L10 FeNi, (110) surface plane, film thickness 8.7 Å; WC; density of states within about 0.2 eV of the Fermi level: 0.877 states/eV per atom; spin polarisation near the Fermi level: -54.26 %; largest spin moment on one atom: 2.905 μB
boron nitride, nanosheet; PW91; calculated band gap: 4.7 eV
beta-YDS (space group #12), neutral interstitial Y (Y$_{i}$), supercell of 33 atoms; revPBE; net spin moment of the cell: 1 μB; largest spin moment on one atom: 0.173 μB
AuAl, (100) film, about 13 Å thick, with Pb for the outermost Al; r²SCAN (remark: doubtful); density of states within about 0.2 eV of the Fermi level: 0.329 states/eV per atom
CsTlP$_2$S$_6$ (space group #44), (100) surface plane, film thickness 7.1 Å; PBEsol; electron affinity: 3.9 eV
orthorhombic nickel monogermanide (space group #62), (001) surface plane, film thickness 5.7 Å; PBEsol; density of states within about 0.2 eV of the Fermi level: 0.560 states/eV per atom
rutile manganese difluoride, neutral F vacancy (VF), supercell of 24 atoms; MS2; net spin moment of the cell: 1 μB; largest spin moment on one atom: 4.635 μB
In$_3$GaSe$_3$S (space group #6); PBE+D3(BJ); mean spacing of the layers: 8.150 Å
lithium silver palladium hydride (LiAg$_3$Pd$_2$H$_4$) (space group #38); PBE; volume: 11 Å³/atom
SnGe5Si2 (space group P3m1), Bi substituting for Sn, 1 in 4; GFN1-xTB (tight binding); density of states within about 0.4 eV of the Fermi level: 0.135 states/eV per atom
gallium aluminum phosphide (Ga$_2$AlP$_3$) (space group #2), neutral P vacancy (VP) (next to 3 Ga and 1 P), supercell of 24 atoms; PBE; mean outward shift of the defect site's first shell of neighbours: -0.102 Å; largest shift of a host atom: 0.370 Å
TiSiC$_2$ (space group #186), (10-10) surface plane, film thickness 5.6 Å; PBE; ionization energy: 5.3 eV
Zn2HgSeTe2 (space group P3m1), Ga substituting for Zn (next to 3 Se and 1 Te), 1 in 8; PBEsol; lattice constant a: 4.336 Å; lattice constant c: 10.57 Å; mean distance from the doped site to its 4 nearest neighbours: 2.681 Å; change in volume per atom: 1.498 %
thorium digermanide (space group #63), (001) surface plane, film thickness 9.9 Å; r2SCAN+SOC (remark: doubtful: it includes the strain energy of another functional's geometry); surface energy: 1.1 J/m2
niobium indium carbide MAX phase (space group #194), N substituting for C (NC), substitution level 1/8; LAK; density of states within about 0.4 eV of the Fermi level: 0.423 states/eV per atom
wurtzite AlN (space group P63mc), (10-10) surface, 16.2 Å film; PET-OMAD-S (machine-learned potential); surface energy: 2.2 J/m2
ordered ZrSe$_{0.5}$Te$_{1.5}$ (space group #156); PBE+D3(BJ); density of states within about 0.4 eV of the Fermi level: 0.469 states/eV per atom
TiTaC (space group Imma), (110) surface, 6.5 Å film; PBE (remark: doubtful: it includes the strain energy of another functional's geometry); surface energy: 2.2 J/m2
intermetallic Fe$_3$Sn (space group #194), (0001) surface plane, film thickness 6.4 Å; WC; largest spin moment on one atom: 2.419 μB
CoNiSi4 (space group P4/mmm), (101) surface, 6.2 Å film; PBE (remark: doubtful: it includes the strain energy of another functional's geometry); surface energy: 1.2 J/m2
chromium tantalum niobium oxide (Cr$_2$TaNbO$_8$) (space group #44); PBE; net magnetic moment: 0.5 μB/atom
ordered Zr$_{0.25}$Ti$_{0.75}$Si (space group #6), Ag substituting for Ti (AgTi) (site 2 of 3), substitution level 1/12; optB88-vdW (remark: doubtful: it includes the strain energy of another functional's geometry); substitution energy: 3.1 eV
hexagonal Ti$_3$Sn, (0001) surface plane, film thickness 9.4 Å; PBEsol; mean distance to the nearest neighbour: 2.777 Å; distance between the film's outermost nuclei: 7.597 Å; shortest distance between two atoms: 2.738 Å
ordered Sn$_{0.2}$Si$_{0.8}$C (space group #156), neutral Si-on-Sn antisite (SiSn), supercell size: 40 atoms, reference: pure elements; r²SCAN; formation energy: -3.3 eV